## MoN (space group Pnma, No. 62), migration of the carbon interstitial, in its stable configuration C displaces N and occupies its site, along [001], where diffusion is fastest
r²SCAN + harmonic transition-state theory results
remark: not checked against measurements; a lower path may have been missed; most of the impurity would be trapped at vacancies, so a measured diffusivity would be lower; reaching this path from the most stable site may cost more
log10 of the diffusion coefficient in m²/s at 100 °C: -49.8
log10 of the diffusion coefficient in m²/s at 400 °C: -30.5
log10 of the diffusion coefficient in m²/s at 800 °C: -21.5
diffusion E_a (local Arrhenius slope, 400 °C): 3.21 eV
common logarithm of the diffusion frequency factor D₀ in m²/s at 400 °C: -6.4

## TiSi2 (space group Cmcm, No. 63), migration of the helium interstitial, direction of minimum diffusion coefficient: [010]
r²SCAN+rVV10 + harmonic transition-state theory on rescaled r²SCAN geometries and vibrations results
remark: not checked against measurements; the barrier within one plane is at rougher settings; most of the impurity would be trapped at vacancies, so a measured diffusivity would be lower; reaching this path from the most stable site may cost more
log10 of the diffusion coefficient in m²/s at 100 °C: -27.3
log10 of the diffusion coefficient in m²/s at 400 °C: -17.0
log10 of the diffusion coefficient in m²/s at 800 °C: -12.3
diffusion E_a (local Arrhenius slope, 400 °C): 1.71 eV
common logarithm of the diffusion frequency factor D₀ in m²/s at 400 °C: -4.2